Calculated properties

Sc8Fe2In3Ga3 [I4/mmm, #139]; r²SCAN+rVV10 (remark: doubtful: the cells may be in different spin or electronic states, so their differences needn't come from the stated change); mixing energy relative to Sc4FeGa3 and Sc4FeIn3 in the P4/mmm structure: 46.66 meV atom⁻¹